Simulation summary

r2SCAN+rVV10 with HSE06 band edges predicts that a film of rhombohedral InSe(0001) on trigonal CaZn2P2(0001) has a ΔEv (InSe relative to CaZn2P2) of -1.41 eV and a ΔEc (InSe relative to CaZn2P2) of -1.79 eV. r2SCAN+rVV10 with HSE06 band edges gives I41/a SrWO4(101) on P63/mmc WS2(0001) a ΔEv (SrWO4 relative to WS2) of -1.34 eV and a ΔEc (SrWO4 relative to WS2) of 3.10 eV. r2SCAN+rVV10 with HSE06 band edges predicts that a film of trigonal SiO2(01-11) on tetragonal InGaAs2(100) [zincblende (110)] has a ΔEv (SiO2 relative to InGaAs2) of -3.77 eV and a ΔEc (SiO2 relative to InGaAs2) of 3.54 eV. r2SCAN+rVV10 with HSE06 band edges predicts that a film of orthorhombic Sb2S3(100) on orthorhombic ZrGeTe4(010) has a ΔEv (Sb2S3 relative to ZrGeTe4) of -0.869 eV and a ΔEc (Sb2S3 relative to ZrGeTe4) of 0.278 eV. r2SCAN+rVV10 with HSE06 band edges gives a film of HfO2(010) (Pbca) on tetragonal Si3Ge(112) [diamond structure (110)] a ΔEv (HfO2 relative to Si3Ge) of -4.70 eV and a ΔEc (HfO2 relative to Si3Ge) of 0.480 eV. r2SCAN+rVV10 with HSE06 band edges predicts that P-3m1 Ba3MgNb2O9(0001) on C2/c BiO2(100) has a ΔEv (Ba3MgNb2O9 relative to BiO2) of 0.0746 eV and a ΔEc (Ba3MgNb2O9 relative to BiO2) of 2.02 eV. r2SCAN+rVV10 with HSE06 band edges gives a film of cubic PbSe(110) on tetragonal CuAlTe2(110) a ΔEv (PbSe relative to CuAlTe2) of 0.0108 eV and a ΔEc (PbSe relative to CuAlTe2) of -1.79 eV. r2SCAN+rVV10 with HSE06 band edges gives a film of cubic LiF(100) on tetragonal BaSrTi2O6(110) [perovskite (100)] a ΔEv (LiF relative to BaSrTi2O6) of -2.64 eV and a ΔEc (LiF relative to BaSrTi2O6) of 5.91 eV.